Simulation summary

We ran r²SCAN+U on γ-Fe2WO6 and found that its EFM − E_min (minimum over collinear and non-collinear orders) is 97 meV per magnetic atom. When MnOs (space group P-6m2) is calculated with r2SCAN meta-GGA, the EFM − E_min (minimum over collinear and non-collinear orders) is 282 meV per magnetic atom. When Sc2Mn3Ir (space group C2/m) is calculated with r2SCAN meta-GGA, the EFM − E_min (minimum over collinear and non-collinear orders) is 215 meV per magnetic atom. When Ni5O4(AsO4)2 (space group C2/m) is calculated with r2SCAN meta-GGA, the EFM − E_min (minimum over collinear and non-collinear orders) is 17 meV per magnetic atom. When TiAuAl (space group P63/mmc) is calculated with r2SCAN meta-GGA, the EFM − E_min (minimum over collinear and non-collinear orders) is 13 meV per magnetic atom. When Fe2O3 (space group Ia-3) is calculated with r²SCAN+U, the EFM − E_min (minimum over collinear and non-collinear orders) is 126 meV per magnetic atom.